Simulation summary

orthorhombic RhMnAgO4 (space group Imma) | r2SCAN meta-GGA | magnetization M 0.4 μB per atom
orthorhombic V3WO8 (space group Pmmm), [010], [001] shear strain component = +6.75% | DFT (PBE) | magnetization M 0.3 μB per atom
trigonal ReHf3S4Se4 (space group P3m1), P = 4 GPa | r2SCAN meta-GGA | magnetization M 0.0 μB per atom
cubic NiV6Si (space group Pm-3) | PW91 | magnetization M 0.0 μB per atom
monoclinic SnVTe4 (space group P2/m), constrained to the VPtTe4 lattice | DFT (PBE) (remark: doubtful: the run may have ended in a false, metastable or unconverged electronic or spin state) | magnetization M 0.0 μB per atom
cubic Cr4AlCuS8 (space group F-43m), under biaxial strain of +0.75% in the (001) plane | PBE0 | magnetization M 0.9 μB per atom
cubic Ru2Gd (space group Fd-3m), +2.4% (001) biaxial strain, out-of-plane dimension fixed | DFT-LDA | magnetization M 2.2 μB per atom [observed: unstrained Ru2Gd (C14, P63/mmc): saturation moment per atom = 2.12 μB]
trigonal Hg2FeF6 (space group P-3m1) | PBE+U | magnetization M 0.5 μB per atom
L10 MnPd (space group P4/mmm), +3% shear strain between [100] and [001] | DFT (PBE) | magnetization M 0.0 μB per atom
MoCr3O8 (space group P2/m) | LAK | magnetization M 0.6 μB per atom
hexagonal GeV4O7 (space group P6_3) | PBE+U | magnetization M 0.8 μB per atom
tetragonal Ni6CoMn (space group P4/mmm), under biaxial strain of -1.6% in the (001) plane | DFT (PBEsol) | magnetization M 1.1 μB per atom